Simulation summary

r²SCAN+rVV10 gives amorphous Ta40Ba31Ti17Ge12 oxide (remark: a learned potential made the glass) a specific mass of 6.15 g/cm^3. r²SCAN predicts that amorphous Si60Al29Zn11 oxide (remark: a learned potential made the glass) has a static relative permittivity of 5.590. r²SCAN+rVV10 gives glassy Se-Ge-Sb-Ga (23 at.% Ge, 23 at.% Sb and 13 at.% Ga, balance Se) (remark: a learned potential made the glass; this method failed its lab check; its conductivities tend to be low) a harmonic (Allen-Feldman) thermal conductivity at 100 K of 0.161 W/mK, a harmonic (Allen-Feldman) thermal conductivity at 150 K of 0.171 W/mK, a harmonic (Allen-Feldman) thermal conductivity at 200 K of 0.176 W/mK, a harmonic (Allen-Feldman) thermal conductivity at 250 K of 0.178 W/mK, a harmonic (Allen-Feldman) thermal conductivity at 400 K of 0.180 W/mK and a harmonic (Allen-Feldman) thermal conductivity at 500 K of 0.181 W/mK. r²SCAN+rVV10 predicts that glassy silicon boron yttrium oxide (B/(Si+B+Y) = 0.36, Y/(Si+B+Y) = 0.13) (remark: a learned potential made the glass) has an ion-clamped dielectric constant of 2.33 and a static relative permittivity of 5.15.